As1 Ni1 O3 (space group P2_1/c) (temperature: 100) was studied in Boltzmann equation in r2SCAN+U (remark: without scattering by spins), where its orientation-averaged phonon thermal conductivity at T = 100 K from r²SCAN+U Boltzmann transport calculations equals 1.83 W m-1 K-1, its r2SCAN+U BTE phonon thermal conductivity κph in the direction of poorest heat conduction at 100 K equals 1.21 W m-1 K-1 and its ratio of κph along the most conductive direction to that along the least conductive (100 K, Boltzmann equation, r²SCAN+U) equals 2.11.

K4Fe(P3O9)2·4H2O (space group P-1) (temperature: 100) was studied in Boltzmann equation in r2SCAN+U (remark: without scattering by spins), where its orientation-averaged phonon thermal conductivity at T = 100 K from r²SCAN+U Boltzmann transport calculations equals 1.50 W m-1 K-1, its r2SCAN+U BTE phonon thermal conductivity κph in the direction of poorest heat conduction at 100 K equals 1.16 W m-1 K-1 and its ratio of κph along the most conductive direction to that along the least conductive (100 K, Boltzmann equation, r²SCAN+U) equals 1.50.